Simulation summary

Q: What does SevenNet-0 (machine-learned potential) give for Zr2V2WMo (C2/m)?
A: The lowest optical-branch frequency at the BZ center (negative for an imaginary mode) is 52.81 cm-1.

Task: estimate the PBEsol result for SnSiC2 (R3m) (+1.6% biaxial strain in the (0001) plane).
Answer: lowest optical-branch frequency at the BZ center (negative for an imaginary mode) 168.0 cm-1